Simulation summary

OH-functionalized amorphous HfO<sub>2</sub> (6.7 groups/nm²), reaction O-ZrCl3* + H2O → O-ZrCl2(OH)* + HCl (co-reactant's ligand exchange; following O-H* + ZrCl4 → O-ZrCl3* + HCl; the grafted Zr is bonded to one O and one OH of the surface), periodic cell with a 1.19 nm² cross section by r2SCAN+rVV10 (remark: not checked against measurements; one patch of a glass that a learned potential made) => overall reaction energy ΔE (isolated reactants → isolated products) 0.41 eV, energy of reaction ΔE<sub>r</sub> at the most favourable site studied (reactants and products both separated) 0.00 eV, energy of the adsorbed products relative to the separated reactants, prior to desorption -0.04 eV, ΔE<sub>des</sub> (gaseous product) 0.45 eV
HfO2/SiO2 on Si0.75Ge0.25(001) strained to Si, Si atom (bonded to 1 Cl at 2.07 Å, 2 Si at 2.36 to 2.43 Å and 1 Ge at 2.41 Å; bonded to the added Cl; 0.5 Å into the Si0.75Ge0.25 from the Si0.75Ge0.25/SiO2 interface at the channel's upper face) at a Si dangling bond (backed by two Si and one Ge) with added Cl (charge 0; 0.5 Å into the amorphous SiO2 from the Si0.75Ge0.25/SiO2 interface at the channel's upper face) in a stack by r2SCAN ΔSCF on HSE06 geometries (remark: atoms' shifts narrowly missed their lab check; one small model of the interface; the alloy is an ordered stand-in; the frozen core made Si's shifts 12% too large in test molecules) => Si 2p XPS chemical shift relative to the average binding energy inside defect-free Si<sub>0.75</sub>Ge<sub>0.25</sub> 0.95 eV
interstitial Ir in amorphous Zr<sub>2</sub>Al<sub>2</sub>O<sub>7</sub>, charge state q = +2, lowest-energy site per supercell, averaged over supercells by r²SCAN (remark: this method missed its lab check; a learned potential made the glass) => minimum interatomic distance to Ir 1.96 Å
bare NiAl(110) surface, ordered monolayer of the amine C6H7N (R-NH2 → RNH2*, R = phenyl), molecules packed at 4.33 per nm², 2 to a cell by BEEF-vdW on rev-vdW-DF2 geometries (remark: this kind of calculation missed its lab check; such changes were mostly too negative) => Φ<sub>coated</sub> − Φ<sub>uncoated</sub> -2.12 eV
bare AlN(10-10) surface, ordered monolayer of the amine C18H39N (R-NH2 → RNH2*, R = octadecyl) by BEEF-vdW on rev-vdW-DF2 geometries (remark: not checked against measurements; a small difference, which magnifies errors; at one density or more, protons moved, so the layer isn't quite the equation's product) => ΔE per added molecule (2.59 → 3.24 molecules/nm², ΔE < 0 favorable) -3.2 eV, ΔE per added molecule (3.24 → 4.32 molecules/nm², ΔE < 0 favorable) -2.5 eV
low quartz (SiO<sub>2</sub>), pair made of a vacant silicon site and tin at the silicon position (Va<sub>Si</sub>–Sn<sub>Si</sub>), spin state with total moment 0 μB for defect charge 0 and 1 μB for defect charge -1 by r²SCAN (remark: the same atoms are lower as another defect) => offset ΔQ of the potential energy curve minima for charge states 0 and -1 5.68 amu^½ Å, maximum ionic displacement between the 0 and -1 charge states 0.61 Å
bare Au(111) surface, etch step CF4(g) → CF3 (on 1 Au) + F (on 3 Au) (CF4 breaking its C-F bond), lateral cell area of 1.16 nm² by transition-state theory on r2SCAN+rVV10 (remark: not checked against measurements) => log10 of the rate of passing over the activation barrier in s⁻¹ per available site, gas reactant at 1 Torr, 25 °C -36.2, log10 of the rate of passing over the activation barrier in s⁻¹ per available site, gas reactant at 1 Torr, 250 °C -18.5, log10 of the rate of passing over the activation barrier in s⁻¹ per available site, gas reactant at 1 Torr, 600 °C -8.9, log10 of the unimolecular rate constant in s⁻¹ at 25 °C, adsorbed state to transition state -29.8, log10 of the unimolecular rate constant in s⁻¹ at 250 °C, adsorbed state to transition state -10.9, log10 of the unimolecular rate constant in s⁻¹ at 600 °C, adsorbed state to transition state -0.8
the reaction Al(N(CH3)2)2Cl* → Al(N(CH3)2)2* + Cl* on Al-terminated D023-ZrAl3(110) by r2SCAN+rVV10//rev-vdW-DF2 (remark: this method puts whole depositions too far uphill) => ΔE<sub>r</sub> (each adsorbed species calculated separately) 0.14 eV
amorphous ternary oxide containing gallium and zinc in a mole ratio of 2 to 1, Ga atom (neighbours O at 1.86, 1.87, 1.87 and 1.88 Å; nearest metal Zn at 2.83 Å; 4.24 Å from the defect) at an O vacancy holding one H (charge 0; as H on metal; the missing O was bonded to 2 Ga and 1 Zn; nearest metals Zn at 1.7 Å, Ga at 1.8 Å, Ga at 2.2 Å, Zn at 3.8 Å and Zn at 3.8 Å) by r²SCAN (remark: not checked against measurements; a learned potential made the glass; the structure isn't a minimum in HSE06; it may ionize in a larger cell; this method's Ga and In couplings were 30 to 70% too small in two measured radicals; the isotropic part lacks core polarization; this form is never the stable one in HSE06) => isotropic component of the ⁶⁹Ga hyperfine coupling tensor 142 MHz, smallest-magnitude principal component of the ⁶⁹Ga HFC tensor 139 MHz, principal ⁶⁹Ga hyperfine coupling constant of intermediate magnitude 139 MHz, largest-magnitude principal value of the ⁶⁹Ga hyperfine tensor 148 MHz
hexagonal La2O3 (P-3m1), Ir on La's site, with the pure elements as reservoirs by r2SCAN with HSE06 band edges (remark: not checked against measurements) => defect formation energy with E<sub>F</sub> halfway between the VBM and CBM 8.73 eV, preferred defect charge q with the electron chemical potential at mid-gap 0.00 e
m-ZrO<sub>2</sub>, indium at the zirconium position (In<sub>Zr</sub>), charge +1, spin 1, about C1 symmetry, nucleus: O with 2 Zr at 2.17 to 2.32 Å and 1 In at 2.21 Å, with the most spin by HSE (remark: a lower, rearranged state exists) => site-projected net spin of p character (PAW sphere) 0.688 electrons
ZrC (Fm-3m), platinum impurity atoms dissolved, chemical-potential range limited by precipitation of the pure elements or by vacancies forming spontaneously, without other compounds as competing phases by optB86b-vdW on r2SCAN geometries (remark: the same calculation in r2SCAN missed its lab check; this route is in doubt) => Zr-rich equilibrium activation enthalpy of diffusion via V_Zr, with its most stable site as the zero of energy 12.62 eV, activation energy for Zr-vacancy-mediated diffusion at equilibrium under C-rich conditions, referenced to the most stable site 9.42 eV
amorphous ternary oxide containing gallium and zinc in a mole ratio of 1 to 1, Zn atom (bonded to 4 O; 3.51 Å from the defect) at interstitial H (charge -1; as H on metal; nearest metals Zn at 1.7 Å, Zn at 1.7 Å, Ga at 3.1 Å, Ga at 3.2 Å and Ga at 3.4 Å) by LAK on r2SCAN geometries (remark: such values missed their lab check; a learned potential made the glass; usually not the lowest form at this charge) => ⁶⁷Zn C_Q 23.8 MHz
lone Si ad-atom on Re(0001) by r2SCAN+rVV10 (remark: this method missed its lab check on barriers) => surface migration energy by the hopping mechanism, easiest direction 0.257 eV
reaction Ru(acac)2(CO)<sub>2</sub>* → Ru(acac)(CO)<sub>2</sub>* + acac* on Ru(0001) precovered with 13.2 Al per nm², 1.59 nm² cell, acac: acetylacetonate by RPBE//rev-vdW-DF2 (remark: the surface itself rearranges; the search may have missed a lower arrangement of the layer) => E<sub>a</sub> from the adsorbed reactant 0.88 eV, E<sub>TS</sub> relative to the gas-phase reactant 0.85 eV
3C-SiC, pair made of an interstitial hydrogen atom and a vacant silicon site (H<sub>i</sub>–Va<sub>Si</sub>), 3C polytype, charge -1, C3v symmetry, atom: the defect's H, with 1 C as neighbours by r²SCAN => maximum eigenvalue of the atom's 3×3 on-site Hessian block (all other atoms frozen) 31.1 eV/Å², middle eigenvalue of the on-site force-constant matrix with all other atoms held fixed 3.44 eV/Å², on-site force constant along the softest direction (all other atoms fixed) 3.40 eV/Å², E<sub>ZP</sub>(H) − E<sub>ZP</sub>(D) in the harmonic approximation 85 meV
amorphous InGaZnO<sub>4</sub> quenched at 3 K/ps, O atom (bonded to 1 Ga and 3 Zn; 3.00 Å from the defect) at an O vacancy holding one H (charge -1; as H on metal; the missing O was bonded to 2 In and 1 Zn; nearest metals In at 1.8 Å, In at 1.9 Å, Zn at 2.2 Å, Ga at 3.3 Å and Zn at 3.5 Å) by r²SCAN (remark: not checked against measurements; a learned potential made the glass; it may ionize in a larger cell; metals trap two of the electrons, and in HSE06 such forms are almost never as stable as charge +1; without the cell's charged background, about 0.2 eV higher per unit of positive charge; with the core hole its sign may differ) => initial-state O 1s core-level binding energy shift relative to the O average in the defect-free film 0.22 eV, initial-state contribution to the O 1s binding energy shift, referenced to the same atom with no defect present 0.02 eV
gaseous MnBr3, name: manganese tribromide by binary-encounter-Bethe (BEB) theory on G0W0 levels//ωB97X-D3(BJ) (remark: not checked against measurements) => electron-impact total ionization cross section (TICS) at 12 eV 0.654 Å², electron-impact total ionization cross section (TICS) at 15 eV 3.40 Å², electron-impact total ionization cross section (TICS) at 20 eV 7.39 Å², electron-impact total ionization cross section (TICS) at 30 eV 12.1 Å², electron-impact total ionization cross section (TICS) at 50 eV 15.5 Å², electron-impact total ionization cross section (TICS) at 70 eV 15.8 Å²
a single Zn adatom on monolayer WS2 by rev-vdW-DF2 (remark: the same calculation in r2SCAN+rVV10 missed its lab check on metal adatoms) => adatom binding energy relative to the free atom (negative = bound) -0.150 eV
amorphous ternary oxide containing indium and gallium in a mole ratio of 1 to 1, In atom (bonded to 6 O; 3.71 Å from the defect) at interstitial H (charge -1; as H on metal; nearest metals Ga at 1.6 Å, In at 2.0 Å, Ga at 2.7 Å, In at 2.7 Å and Ga at 3.3 Å) by LAK on r2SCAN geometries (remark: such values missed their lab check, which had only other elements; a learned potential made the glass; usually not the lowest form at this charge) => ¹¹⁵In NQCC (C_Q) -422 MHz
beta-Si<sub>3</sub>N<sub>4</sub>, pair made of titanium at the silicon position and silicon on the nitrogen site (Ti<sub>Si</sub>–Si<sub>N</sub>), charge 0, spin 1/2, on the N site with 3 Si at a mean 1.73 Å, about Cs symmetry, nucleus: Si with 3 N at 1.85 to 1.99 Å, part of the defect, 2.64 Å from the atom with the most spin by r2SCAN on HSE06 geometries (remark: the isotropic part lacks core polarization) => A<sub>iso</sub>(²⁹Si) 5.16 MHz, ²⁹Si dipolar hyperfine coupling T (A∥ = a<sub>iso</sub> + 2T) -2.77 MHz
amorphous ternary oxide containing indium and zinc in a mole ratio of 5 to 1, O atom (bonded to 4 In; 3.92 Å from the defect) at an O vacancy holding two H (charge +2; as one H on metal and a hydroxyl; the missing O was bonded to 3 In; nearest metals In at 2.0 Å, In at 2.3 Å, In at 2.7 Å, Zn at 2.8 Å and In at 3.5 Å) by r²SCAN (remark: not checked against measurements; a learned potential made the glass; without the cell's charged background, about 0.2 eV higher per unit of positive charge; with the core hole its sign may differ) => initial-state O 1s core-level binding energy shift relative to the O average in the defect-free film 0.06 eV, initial-state contribution to the O 1s binding energy shift, referenced to the same atom with no defect present 0.06 eV
ZrSi<sub>2</sub> (Cmcm), lithium impurity atoms dissolved, chemical-potential range limited by precipitation of the pure elements or by vacancies forming spontaneously, without other compounds as competing phases by RPBE on r2SCAN geometries (remark: the same calculation in r2SCAN missed its lab check) => activation energy for Si-vacancy-mediated diffusion at equilibrium under Zr-rich conditions, referenced to the most stable site 1.27 eV, Si-rich equilibrium activation enthalpy of diffusion via V_Si, with its most stable site as the zero of energy 2.10 eV
Mo (Im-3m), freestanding (110) thin film (t = 4.91 nm), 22-layer slab by PBEsol on rescaled r2SCAN geometries (remark: this method missed its lab check on elements' work functions) => work function 4.67 eV
HfI4 adsorbed on Hf/N-terminated HfN(100) by detailed balance with unit sticking on RPBE//rev-vdW-DF2 (remark: the same calculation in rev-vdW-DF2 missed its lab check on binding energies) => log10 k<sub>des</sub> (s⁻¹) at 200 °C -9.8, log10 k<sub>des</sub> (s⁻¹) at 300 °C -4.9, log10 k<sub>des</sub> (s⁻¹) at 400 °C -1.5
clean (010)-oriented β-Ga<sub>2</sub>O<sub>3</sub> surface, etch step CF3I(g) → CF3 (on 1 O) + I (on 2 Ga), with the surface's Ga-O formed, and Ga-O and Ga-O parted (CF3I breaking its C-I bond), periodic slab with a lateral area of 1.37 nm² by r2SCAN+rVV10 (remark: the surface is metastable, as it has a lower form) => vacuum-aligned HOMO level of the starting slab -6.44 eV, energy of the lowest unoccupied state of the initial slab, referenced to vacuum -4.57 eV, dipole change Δμ per cell along the outward surface normal (TS minus starting surface) 0.63 e Å
Ge(110), with one H on each top Ge atom, after adsorbing 4.4 HCl per nm², removal of one surface atom as GeCl4(g), 1.36 nm² cell by rev-vdW-DF2//r2SCAN+rVV10 (remark: not checked against measurements; a rebuilt layer, which a real surface needn't reach; an upper bound) => lowest removal energy found among the sites, with any ligands supplied by the surface 1.80 eV
otherwise H-covered Si(110), band of the Ge-Cl stretch of Cl bonded to Ge (one mode per cell) at the reacting site after the step SiH2Cl2(g) → SiH2Cl* + Cl* (at two bonded surface atoms (bare Ge and bare Ge)), 1.3 nm² cell by GGA-PBEsol (remark: the product may have lower forms; less sure, as it couples to atoms that were held) => harmonic wavenumber 359 cm^-1
first intermediate in the aqueous cleavage of the Hf-O bond of Hf(OH)3-OY(OH)2(H2O) (a cluster model of doped or mixed HfO2) by H2O2 (keeping its O-O bond), 3 further explicit waters, etchant at 1 mol/L, a path on which the metal first binds the new group; at this point: with the bond whole and a new group other than water on the metal by ωB97M-V/SMD//B3LYP-D4 => WBI of the Hf–O bond to the leaving group 0.47, q<sub>IAO</sub>(central Hf) 1.68 e, IAO charge on the leaving O -0.82 e
amorphous In-Ga-Zn oxide (In:Ga:Zn = 1:3:6), Zn atom (with a share of the trapped electrons; neighbours O at 1.99, 2.04 and 2.09 Å; nearest metal Ga at 2.36 Å; 4.92 Å from the defect) at interstitial H (charge -1; as a hydroxyl; nearest metals Zn at 2.4 Å, Ga at 2.4 Å, Ga at 2.6 Å, Ga at 2.8 Å and Zn at 3.1 Å) by LAK on r2SCAN geometries (remark: such values missed their lab check; a learned potential made the glass; metals trap two of the electrons, and in HSE06 such forms are almost never as stable as charge +1) => ⁶⁷Zn C_Q 31.3 MHz, η<sub>Q</sub> 0.52
HfSiO<sub>4</sub> (I4<sub>1</sub>/amd), bismuth at the hafnium position (Bi<sub>Hf</sub>), charge: 0 e, spin state: S = 1/2, approximate point group: -42m (D<sub>2d</sub>) by PBEsol on HSE06 geometries => sum of Bi atomic spin populations 0.23 electrons, sum of Hf atomic spin populations 0.00 electrons, sum of O atomic spin populations 0.74 electrons, sum of Si atomic spin populations 0.03 electrons
the reaction 5 MoO2Cl2(g) + 31/2 SiH3N(CH3)2(g) → Mo5Si3(s) + 5/2 SiCl4(g) + 31/2 CH3NCH2(g) + 10 SiO(g) + 31 H2(g) by RPBE//rev-vdW-DF2 (remark: this method missed its lab check, putting depositions too far uphill) => ΔE<sub>rxn</sub> (electronic) 25.74 eV, free energy of reaction, ΔG<sub>r</sub>, at 200 °C and a partial pressure of 1 bar for each gas -1.22 eV, free energy of reaction, ΔG<sub>r</sub>, at 300 °C and a partial pressure of 1 bar for each gas -6.00 eV, free energy of reaction, ΔG<sub>r</sub>, at 400 °C and a partial pressure of 1 bar for each gas -10.83 eV